sodium lithium neptunium oxide NaLi3NpO5 (Cm)
functional: DFT-PBEsol
formation energy per atom: -2.35 eV per atom

intermetallic Ta5VFeIr (Pmm2)
functional: DFT (r2SCAN)
formation energy per atom: -0.22 eV per atom

Hf5Al (P-62m)
functional: DFT-PBEsol
formation energy per atom: -0.12 eV per atom

ordered As2S1.5Te1.5 (Cm), sheet, 1L
functional: PET-OMAD-S+D3(BJ) (machine-learned potential)
formation energy per atom: 0.01 eV per atom

ordered CdS0.8Se0.2 (I-4)
functional: BEEF-vdW
remark: doubtful: it includes the strain energy of another functional's geometry
formation energy per atom: -0.66 eV per atom

tin mercury sulfide SnHg3S4 (I-42m)
functional: DFT (r2SCAN)
formation energy per atom: -0.16 eV per atom

Ga4AlPSb4 (R3m)
functional: DFT (LDA)
remark: doubtful: it includes the strain energy of another functional's geometry
formation energy per atom: -0.17 eV per atom

intermetallic Ti8Co5Ir3 (I4/mmm)
functional: DFT (r2SCAN)
formation energy per atom: -0.67 eV per atom

ordered Pb4MgTe2.5S0.5Se2 (Amm2)
functional: WC
remark: doubtful: it includes the strain energy of another functional's geometry
formation energy per atom: -0.55 eV per atom

barium lanthanum nickel arsenide BaLaNi2As2 (P-3m1)
functional: MS1
remark: doubtful: it includes the strain energy of another functional's geometry
formation energy per atom: -0.92 eV per atom

ZnGa2SiAs4 (I-42m)
functional: hybrid DFT (HSE06)
formation energy per atom: -0.37 eV per atom

barium silver silicide Ba2AgSi (R3m)
functional: r²SCAN+SOC
remark: doubtful: it includes the strain energy of another functional's geometry
formation energy per atom: -0.36 eV per atom

TiAl2 (Pmmn)
functional: hybrid DFT (HSE06)
remark: doubtful: it includes the strain energy of another functional's geometry
formation energy per atom: -0.22 eV per atom

BiVO4 (Pbcn)
functional: rMS-RPBEl
remark: doubtful: it includes the strain energy of another functional's geometry
formation energy per atom: -1.74 eV per atom

HfTi3CN2 (P1)
functional: hybrid DFT (HSE06)
remark: doubtful: it includes the strain energy of another functional's geometry
formation energy per atom: -1.36 eV per atom

aluminum sulfide Al2S3 (R-3c)
functional: PBEsol+D3
formation energy per atom: -1.21 eV per atom
experiment: Al2S3 (P61): formation enthalpy = -172.9 kcal/mol (298 K, combustion microbomb calorimetry)

ordered Hf0.2Ti0.8N (I4/mmm)
functional: DFT (r2SCAN)
formation energy per atom: -1.92 eV per atom

yttrium niobium oxide Y3NbO7 (C2221)
functional: OFR2
formation energy per atom: -3.49 eV per atom

intermetallic MgHfBi (I4/mmm)
functional: DFT-PBEsol
formation energy per atom: -0.25 eV per atom

palladium zinc phosphide Pd8Zn3P2 (Cmmm)
functional: BEEF-vdW
remark: doubtful: it includes the strain energy of another functional's geometry
formation energy per atom: -0.40 eV per atom

tantalum molybdenum vanadium sulfide Ta2MoVS8 (Pmm2)
functional: r²SCAN+D3(BJ)
formation energy per atom: -1.19 eV per atom

Ba4PI5 (C2/m)
functional: DFT-PBEsol
formation energy per atom: -1.80 eV per atom

intermetallic Ti3Co3Ni2Al2 (C2/m)
functional: GAM
remark: doubtful: it includes the strain energy of another functional's geometry
formation energy per atom: -0.38 eV per atom

InGaS2Se (Cmc21), sheet, 1L
functional: SCAN+rVV10
remark: doubtful: it includes the strain energy of another functional's geometry
formation energy per atom: -0.71 eV per atom